{"formula": "Mo2NbSb", "sg": "P4_2/mmc", "xc": "optB88-vdW", "density of states within about 0.2 eV of the Fermi level [states/eV per atom]": 0.541}
{"formula": "Pd3Cu", "sg": "Pmmm", "xc": "DFT-r2SCAN", "remark": "without LO-TO splitting", "top optical phonon [cm⁻¹]": 220}
{"formula": "ZrWMo2", "sg": "Fm-3m", "xc": "RPA@r2SCAN", "energy of formation [eV per atom]": 0.0}
{"formula": "ordered Ag2ZnSiSe1.5S2.5", "sg": "P1", "case": "+3% uniaxial strain along [100]", "xc": "PET-OMAD-S (machine-learned potential)", "energy relative to the unstrained cell [meV/atom]": 4.994, "uniaxial stress, positive in tension [GPa]": 2.502}
{"formula": "rhombohedral Bi2Se3", "sg": "R-3m", "case": "+1.2% uniaxial strain along [11-20]", "xc": "r2SCAN+D3(BJ)", "lowest optical phonon at the zone centre (negative if imaginary) [cm⁻¹]": 39.64}
{"formula": "Rb2MoF4Br2", "sg": "I4/mmm", "xc": "DFT-PBEsol", "volume [Å³ per atom]": 24}
{"formula": "Al3As2P", "sg": "Imm2", "xc": "N12", "remark": "doubtful", "mean electron mass [electron masses]": 0.33}
{"formula": "K2AuBr3Cl", "sg": "Amm2", "xc": "DFT-PBEsol", "volume [Å³ per atom]": 32}
{"formula": "MgCd2S3", "sg": "P-3m1", "case": "-1% biaxial strain in the (0001) plane", "xc": "DFT-r2SCAN", "volume [Å³ per atom]": 19}
{"formula": "La2MnZnN", "sg": "P4/mmm", "xc": "DFT-r2SCAN", "net moment [μB per atom]": 0.0}
{"formula": "Au5Cu", "sg": "P-3m1", "xc": "DFT-r2SCAN", "resistivity at 300 K [μΩ cm]": 4}
{"formula": "HRhO2", "sg": "Pmn2_1", "xc": "HSE06+D3(BJ)", "energy of formation [eV per atom]": -0.9}
{"formula": "Nb2W3Ta4", "sg": "P-3m1", "xc": "DFT-r2SCAN", "remark": "without LO-TO splitting", "top optical phonon [cm⁻¹]": 221}
{"formula": "MgLaPtAu", "sg": "R3m", "xc": "N12-SX", "calculated band gap [eV]": 0.0}
{"formula": "Hf2Sn", "sg": "I4/mcm", "xc": "r2SCAN+SOC", "volume [Å³ per atom]": 22}
{"formula": "Be3HgTe4", "sg": "P-43m", "case": "+1.5% biaxial strain in the (110) plane", "xc": "DFT-PBEsol", "energy relative to the unstrained cell [meV/atom]": 3.713, "mean in-plane stress, positive in tension [GPa]": 1.577}